Relaxed structures from a DFT study of O3 adsorbed on bare anatase TiO2(001)

They can include metastable forms and reference structures, such as a clean host or a free molecule. Learned potentials proposed many of the starting structures, and made any amorphous part.

A slab (O75Ti36), relaxed in r2SCAN+rVV10 with the first 54 atoms held:
111
Lattice="11.3252 0 0 0 11.3252 0 0 0 25" pbc="T T F"
O 3.769 2.027 5
O 7.544 2.027 5
O 11.319 2.027 5
O 3.769 5.802 5
O 7.544 5.802 5
O 11.319 5.802 5
O 3.769 9.577 5
O 7.544 9.577 5
O 11.319 9.577 5
Ti 3.769 3.681 5.552
Ti 7.544 3.681 5.552
Ti 11.319 3.681 5.552
Ti 3.769 7.456 5.552
Ti 7.544 7.456 5.552
Ti 11.319 7.456 5.552
Ti 3.769 11.231 5.552
Ti 7.544 11.231 5.552
Ti 11.319 11.231 5.552
O 1.882 0.134 5.915
O 5.657 0.134 5.915
O 9.432 0.134 5.915
O 1.882 3.909 5.915
O 5.657 3.909 5.915
O 9.432 3.909 5.915
O 1.882 7.684 5.915
O 5.657 7.684 5.915
O 9.432 7.684 5.915
O 3.769 3.637 7.476
O 7.544 3.637 7.476
O 11.319 3.637 7.476
O 3.769 7.412 7.476
O 7.544 7.412 7.476
O 11.319 7.412 7.476
O 3.769 11.187 7.476
O 7.544 11.187 7.476
O 11.319 11.187 7.476
Ti 1.881 3.761 7.87
Ti 5.657 3.761 7.87
Ti 9.432 3.761 7.87
Ti 1.881 7.536 7.87
Ti 5.657 7.536 7.87
Ti 9.432 7.536 7.87
Ti 1.881 11.311 7.87
Ti 5.657 11.311 7.87
Ti 9.432 11.311 7.87
O 1.881 1.839 8.29
O 5.657 1.839 8.29
O 9.432 1.839 8.29
O 1.881 5.614 8.29
O 5.657 5.614 8.29
O 9.432 5.614 8.29
O 1.881 9.389 8.29
O 5.657 9.389 8.29
O 9.432 9.389 8.29
O 9.4 3.735 9.84
O 1.899 3.725 9.856
O 5.648 3.722 9.857
O 1.907 7.499 9.851
O 5.669 7.509 9.86
O 9.415 7.503 9.857
O 1.816 11.279 9.872
O 5.647 11.276 9.861
O 9.501 11.282 9.874
Ti 1.907 5.631 10.249
Ti 9.399 5.638 10.25
Ti 1.841 1.849 10.276
Ti 5.646 1.873 10.285
Ti 9.437 1.867 10.271
Ti 5.656 5.653 10.268
Ti 1.852 9.401 10.287
Ti 5.672 9.428 10.297
Ti 9.495 9.418 10.293
O 11.317 5.569 10.624
O 7.535 1.739 10.663
O 3.738 1.751 10.689
O 11.31 1.932 10.677
O 3.778 5.528 10.656
O 7.529 5.528 10.659
O 0.005 9.25 10.686
O 3.772 9.322 10.681
O 7.583 9.333 10.697
O 5.646 2.004 12.239
O 9.421 2.115 12.2
O 9.425 5.71 12.197
O 1.883 5.754 12.196
O 5.652 5.78 12.227
O 1.859 9.444 12.24
O 5.675 9.526 12.248
O 1.822 1.956 12.289
O 9.509 9.508 12.29
Ti 11.316 5.668 12.517
Ti 3.752 1.763 12.595
Ti 7.543 1.793 12.587
Ti 11.302 2.323 12.639
Ti 3.772 5.552 12.588
Ti 7.532 5.559 12.595
Ti 3.772 9.303 12.594
Ti 7.583 9.323 12.6
Ti 0.016 9.07 12.753
O 3.773 0.097 13.1
O 7.579 0.132 13.101
O 3.753 3.895 13.128
O 3.776 7.639 13.131
O 7.573 7.653 13.124
O 7.517 3.914 13.155
O 11.279 7.373 13.239
O 0.018 4.008 13.283
O 10.848 1.091 13.959
O 0.293 9.831 14.432
O 1.195 10.96 14.358
O 0.555 0.72 14.894

A slab (O75Ti36), relaxed in r2SCAN+rVV10 with the first 54 atoms held:
111
Lattice="11.3252 0 0 0 11.3252 0 0 0 25" pbc="T T F"
O 3.769 2.027 5
O 7.544 2.027 5
O 11.319 2.027 5
O 3.769 5.802 5
O 7.544 5.802 5
O 11.319 5.802 5
O 3.769 9.577 5
O 7.544 9.577 5
O 11.319 9.577 5
Ti 3.769 3.681 5.552
Ti 7.544 3.681 5.552
Ti 11.319 3.681 5.552
Ti 3.769 7.456 5.552
Ti 7.544 7.456 5.552
Ti 11.319 7.456 5.552
Ti 3.769 11.231 5.552
Ti 7.544 11.231 5.552
Ti 11.319 11.231 5.552
O 1.882 0.134 5.915
O 5.657 0.134 5.915
O 9.432 0.134 5.915
O 1.882 3.909 5.915
O 5.657 3.909 5.915
O 9.432 3.909 5.915
O 1.882 7.684 5.915
O 5.657 7.684 5.915
O 9.432 7.684 5.915
O 3.769 3.637 7.476
O 7.544 3.637 7.476
O 11.319 3.637 7.476
O 3.769 7.412 7.476
O 7.544 7.412 7.476
O 11.319 7.412 7.476
O 3.769 11.187 7.476
O 7.544 11.187 7.476
O 11.319 11.187 7.476
Ti 1.881 3.761 7.87
Ti 5.657 3.761 7.87
Ti 9.432 3.761 7.87
Ti 1.881 7.536 7.87
Ti 5.657 7.536 7.87
Ti 9.432 7.536 7.87
Ti 1.881 11.311 7.87
Ti 5.657 11.311 7.87
Ti 9.432 11.311 7.87
O 1.881 1.839 8.29
O 5.657 1.839 8.29
O 9.432 1.839 8.29
O 1.881 5.614 8.29
O 5.657 5.614 8.29
O 9.432 5.614 8.29
O 1.881 9.389 8.29
O 5.657 9.389 8.29
O 9.432 9.389 8.29
O 1.929 7.5 9.843
O 9.384 7.503 9.846
O 1.888 3.734 9.854
O 5.653 3.721 9.86
O 9.428 3.734 9.855
O 5.664 7.507 9.857
O 1.821 11.276 9.878
O 5.661 11.277 9.856
O 9.491 11.277 9.872
Ti 1.841 1.868 10.302
Ti 5.655 1.874 10.288
Ti 9.468 1.867 10.295
Ti 1.912 5.636 10.259
Ti 5.657 5.65 10.271
Ti 9.405 5.637 10.257
Ti 1.893 9.407 10.268
Ti 5.662 9.429 10.274
Ti 9.428 9.414 10.263
O 11.32 5.63 10.638
O 11.314 9.221 10.65
O 3.757 1.732 10.681
O 7.548 1.739 10.68
O 11.318 1.905 10.707
O 3.78 5.526 10.664
O 7.536 5.516 10.66
O 3.775 9.327 10.663
O 7.554 9.327 10.677
O 5.651 1.991 12.249
O 9.431 2.027 12.244
O 1.888 5.78 12.212
O 5.662 5.794 12.224
O 9.424 5.774 12.207
O 1.88 9.383 12.219
O 5.659 9.542 12.231
O 1.884 2.082 12.263
O 9.451 9.481 12.253
Ti 11.32 5.736 12.526
Ti 3.752 1.759 12.59
Ti 7.549 1.763 12.593
Ti 3.782 5.57 12.602
Ti 7.537 5.556 12.594
Ti 11.308 9.224 12.556
Ti 3.773 9.311 12.597
Ti 7.54 9.327 12.605
O 0.14 0 12.667
Ti 11.307 2.216 12.732
O 3.724 0.083 13.103
O 7.561 0.096 13.123
O 7.537 3.908 13.138
O 11.312 3.992 13.147
O 3.787 3.928 13.153
O 11.301 7.526 13.167
O 3.801 7.659 13.164
O 7.538 7.672 13.153
O 0.429 10.849 13.951
O 11.068 1.613 14.532
O 10.771 0.335 14.857

A slab (O75Ti36), relaxed in r2SCAN+rVV10 with the first 54 atoms held:
111
Lattice="11.3252 0 0 0 11.3252 0 0 0 25" pbc="T T F"
O 3.769 2.027 5
O 7.544 2.027 5
O 11.319 2.027 5
O 3.769 5.802 5
O 7.544 5.802 5
O 11.319 5.802 5
O 3.769 9.577 5
O 7.544 9.577 5
O 11.319 9.577 5
Ti 3.769 3.681 5.552
Ti 7.544 3.681 5.552
Ti 11.319 3.681 5.552
Ti 3.769 7.456 5.552
Ti 7.544 7.456 5.552
Ti 11.319 7.456 5.552
Ti 3.769 11.231 5.552
Ti 7.544 11.231 5.552
Ti 11.319 11.231 5.552
O 1.882 0.134 5.915
O 5.657 0.134 5.915
O 9.432 0.134 5.915
O 1.882 3.909 5.915
O 5.657 3.909 5.915
O 9.432 3.909 5.915
O 1.882 7.684 5.915
O 5.657 7.684 5.915
O 9.432 7.684 5.915
O 3.769 3.637 7.476
O 7.544 3.637 7.476
O 11.319 3.637 7.476
O 3.769 7.412 7.476
O 7.544 7.412 7.476
O 11.319 7.412 7.476
O 3.769 11.187 7.476
O 7.544 11.187 7.476
O 11.319 11.187 7.476
Ti 1.881 3.761 7.87
Ti 5.657 3.761 7.87
Ti 9.432 3.761 7.87
Ti 1.881 7.536 7.87
Ti 5.657 7.536 7.87
Ti 9.432 7.536 7.87
Ti 1.881 11.311 7.87
Ti 5.657 11.311 7.87
Ti 9.432 11.311 7.87
O 1.881 1.839 8.29
O 5.657 1.839 8.29
O 9.432 1.839 8.29
O 1.881 5.614 8.29
O 5.657 5.614 8.29
O 9.432 5.614 8.29
O 1.881 9.389 8.29
O 5.657 9.389 8.29
O 9.432 9.389 8.29
O 5.612 7.503 9.848
O 9.481 7.506 9.841
O 1.886 3.723 9.861
O 5.725 3.731 9.871
O 9.362 3.731 9.874
O 1.886 7.498 9.857
O 1.877 11.286 9.861
O 5.642 11.276 9.859
O 9.443 11.276 9.86
Ti 5.627 9.411 10.249
Ti 9.465 9.411 10.249
Ti 1.876 1.877 10.303
Ti 5.705 1.861 10.299
Ti 9.371 1.864 10.304
Ti 1.886 5.648 10.279
Ti 5.671 5.632 10.265
Ti 9.431 5.636 10.263
Ti 1.883 9.43 10.268
O 7.547 5.73 10.643
O 7.545 9.309 10.619
O 7.539 1.702 10.701
O 3.783 1.772 10.692
O 11.29 1.776 10.698
O 3.783 5.515 10.677
O 11.323 5.511 10.664
O 0.01 9.309 10.659
O 3.757 9.31 10.658
O 1.886 5.78 12.235
O 5.687 5.778 12.25
O 9.43 5.842 12.21
O 5.654 9.495 12.196
O 9.438 9.472 12.196
O 1.884 9.554 12.23
O 1.874 1.977 12.252
O 5.698 1.966 12.27
O 9.371 1.962 12.29
Ti 7.546 9.403 12.506
Ti 3.783 1.763 12.598
Ti 11.287 1.764 12.602
Ti 3.774 5.548 12.593
Ti 11.32 5.562 12.588
Ti 7.55 6.061 12.575
Ti 0.005 9.327 12.594
Ti 3.763 9.326 12.592
Ti 7.529 1.537 12.792
O 3.786 0.094 13.124
O 11.293 0.092 13.123
O 3.769 3.888 13.114
O 11.294 3.906 13.113
O 0.013 7.677 13.149
O 3.768 7.671 13.137
O 7.564 11.142 13.154
O 7.53 7.739 13.272
O 7.753 4.583 13.681
O 6.586 4.132 14.445
O 7.381 2.013 14.573
O 7.08 3.199 15.297

A slab (O75Ti36), relaxed in r2SCAN+rVV10 with the first 54 atoms held:
111
Lattice="11.3252 0 0 0 11.3252 0 0 0 25" pbc="T T F"
O 3.769 2.027 5
O 7.544 2.027 5
O 11.319 2.027 5
O 3.769 5.802 5
O 7.544 5.802 5
O 11.319 5.802 5
O 3.769 9.577 5
O 7.544 9.577 5
O 11.319 9.577 5
Ti 3.769 3.681 5.552
Ti 7.544 3.681 5.552
Ti 11.319 3.681 5.552
Ti 3.769 7.456 5.552
Ti 7.544 7.456 5.552
Ti 11.319 7.456 5.552
Ti 3.769 11.231 5.552
Ti 7.544 11.231 5.552
Ti 11.319 11.231 5.552
O 1.882 0.134 5.915
O 5.657 0.134 5.915
O 9.432 0.134 5.915
O 1.882 3.909 5.915
O 5.657 3.909 5.915
O 9.432 3.909 5.915
O 1.882 7.684 5.915
O 5.657 7.684 5.915
O 9.432 7.684 5.915
O 3.769 3.637 7.476
O 7.544 3.637 7.476
O 11.319 3.637 7.476
O 3.769 7.412 7.476
O 7.544 7.412 7.476
O 11.319 7.412 7.476
O 3.769 11.187 7.476
O 7.544 11.187 7.476
O 11.319 11.187 7.476
Ti 1.881 3.761 7.87
Ti 5.657 3.761 7.87
Ti 9.432 3.761 7.87
Ti 1.881 7.536 7.87
Ti 5.657 7.536 7.87
Ti 9.432 7.536 7.87
Ti 1.881 11.311 7.87
Ti 5.657 11.311 7.87
Ti 9.432 11.311 7.87
O 1.881 1.839 8.29
O 5.657 1.839 8.29
O 9.432 1.839 8.29
O 1.881 5.614 8.29
O 5.657 5.614 8.29
O 9.432 5.614 8.29
O 1.881 9.389 8.29
O 5.657 9.389 8.29
O 9.432 9.389 8.29
O 9.423 3.737 9.843
O 1.924 7.498 9.845
O 1.874 3.723 9.861
O 5.646 3.719 9.859
O 5.676 7.509 9.86
O 9.4 7.507 9.854
O 1.827 11.275 9.874
O 5.651 11.278 9.862
O 9.483 11.285 9.871
Ti 1.911 5.63 10.247
Ti 9.4 5.643 10.248
Ti 1.812 1.847 10.285
Ti 5.637 1.873 10.29
Ti 9.452 1.875 10.281
Ti 5.658 5.652 10.266
Ti 1.858 9.396 10.279
Ti 5.677 9.429 10.293
Ti 9.498 9.424 10.279
O 11.318 5.612 10.61
O 3.727 1.751 10.697
O 7.535 1.753 10.675
O 11.301 1.879 10.691
O 3.781 5.519 10.652
O 7.531 5.518 10.658
O 0.005 9.254 10.658
O 3.782 9.322 10.679
O 7.584 9.338 10.699
O 5.634 1.989 12.248
O 9.422 2.147 12.225
O 9.425 5.734 12.195
O 1.89 5.759 12.19
O 5.655 5.784 12.225
O 1.866 9.38 12.234
O 1.802 1.944 12.299
O 5.68 9.535 12.25
O 9.522 9.543 12.282
Ti 11.319 5.706 12.498
Ti 3.733 1.747 12.595
Ti 7.535 1.808 12.586
Ti 3.775 5.546 12.586
Ti 7.533 5.567 12.593
Ti 3.782 9.29 12.59
Ti 7.583 9.34 12.599
Ti 11.289 2.308 12.735
Ti 0.012 9.111 12.741
O 3.736 0.074 13.102
O 7.59 0.146 13.111
O 3.75 3.889 13.123
O 3.795 7.629 13.139
O 7.583 7.672 13.122
O 7.512 3.924 13.159
O 0.013 4.029 13.222
O 11.311 7.4 13.22
O 10.704 0.646 13.901
O 0.544 10.747 13.956
O 11.213 1.721 14.556
O 0 9.683 14.588

A slab (O75Ti36), relaxed in r2SCAN+rVV10 with the first 54 atoms held:
111
Lattice="11.3252 0 0 0 11.3252 0 0 0 25" pbc="T T F"
O 3.769 2.027 5
O 7.544 2.027 5
O 11.319 2.027 5
O 3.769 5.802 5
O 7.544 5.802 5
O 11.319 5.802 5
O 3.769 9.577 5
O 7.544 9.577 5
O 11.319 9.577 5
Ti 3.769 3.681 5.552
Ti 7.544 3.681 5.552
Ti 11.319 3.681 5.552
Ti 3.769 7.456 5.552
Ti 7.544 7.456 5.552
Ti 11.319 7.456 5.552
Ti 3.769 11.231 5.552
Ti 7.544 11.231 5.552
Ti 11.319 11.231 5.552
O 1.882 0.134 5.915
O 5.657 0.134 5.915
O 9.432 0.134 5.915
O 1.882 3.909 5.915
O 5.657 3.909 5.915
O 9.432 3.909 5.915
O 1.882 7.684 5.915
O 5.657 7.684 5.915
O 9.432 7.684 5.915
O 3.769 3.637 7.476
O 7.544 3.637 7.476
O 11.319 3.637 7.476
O 3.769 7.412 7.476
O 7.544 7.412 7.476
O 11.319 7.412 7.476
O 3.769 11.187 7.476
O 7.544 11.187 7.476
O 11.319 11.187 7.476
Ti 1.881 3.761 7.87
Ti 5.657 3.761 7.87
Ti 9.432 3.761 7.87
Ti 1.881 7.536 7.87
Ti 5.657 7.536 7.87
Ti 9.432 7.536 7.87
Ti 1.881 11.311 7.87
Ti 5.657 11.311 7.87
Ti 9.432 11.311 7.87
O 1.881 1.839 8.29
O 5.657 1.839 8.29
O 9.432 1.839 8.29
O 1.881 5.614 8.29
O 5.657 5.614 8.29
O 9.432 5.614 8.29
O 1.881 9.389 8.29
O 5.657 9.389 8.29
O 9.432 9.389 8.29
O 9.439 3.739 9.844
O 1.884 3.73 9.856
O 5.653 3.729 9.85
O 1.899 7.505 9.854
O 5.656 7.503 9.859
O 9.422 7.497 9.85
O 1.83 11.279 9.868
O 5.702 11.281 9.873
O 9.44 11.284 9.89
Ti 1.911 5.637 10.248
Ti 9.427 5.627 10.243
Ti 1.851 1.854 10.281
Ti 5.666 1.868 10.288
Ti 9.456 1.856 10.291
Ti 5.645 5.642 10.256
Ti 1.852 9.415 10.289
Ti 5.688 9.421 10.296
Ti 9.438 9.402 10.292
O 11.324 5.61 10.64
O 3.759 1.737 10.668
O 7.553 1.869 10.711
O 11.319 1.883 10.701
O 3.777 5.536 10.653
O 7.543 5.573 10.666
O 3.768 9.337 10.683
O 7.556 9.308 10.706
O 11.314 9.302 10.69
O 5.64 2.038 12.233
O 9.455 2.111 12.233
O 1.887 5.724 12.196
O 5.661 5.699 12.219
O 9.437 5.66 12.21
O 9.443 9.298 12.244
O 5.677 9.421 12.249
O 1.865 1.982 12.251
O 1.853 9.433 12.253
Ti 0.007 5.672 12.538
Ti 3.762 1.743 12.581
Ti 7.548 2.075 12.639
Ti 3.772 5.536 12.597
Ti 7.538 5.593 12.573
Ti 3.77 9.275 12.589
Ti 0.004 2.284 12.692
Ti 7.554 9.102 12.684
Ti 11.32 9.066 12.69
O 3.78 0.067 13.073
O 3.749 3.888 13.147
O 3.767 7.601 13.124
O 7.53 3.86 13.208
O 7.543 7.392 13.236
O 7.562 0.379 13.304
O 0.054 3.98 13.271
O 0.022 7.378 13.271
O 10.565 0.04 13.674
O 7.579 10.498 13.981
O 11.238 1.19 14.194
O 11.238 10.209 14.164
